Simulation summary

initially clean Ni(111) after adsorption of 1.6 S atoms per nm², reaction S(g) → S(surface), 0.62 nm² supercell; r2SCAN+rVV10 (remark: this method missed its lab check; its electronic state is in doubt); ΔEr averaged over coverage from 0 to this value -5.27 eV